Q: What does the study of a defect (r2SCAN, against HSE06's band edges) give for a missing zinc atom (VZn) in zinc germanium diphosphide (ZnGeP2) (No. 112)?
A: The defect's formation energy in mid-gap, under the growth that favours it is 2.17 eV.

Task: estimate the HSE result for Cu5SbSiS7 (No. 1).
Answer: calculated band gap 0.6 eV